compound	space group	theory	Reuss bulk modulus at 300 K by a learned potential [GPa]
Sc2GaS4	R-3m	a learned potential, Reuss's bound at 300 K, on a structure that the potential relaxed and DFT didn't	39.0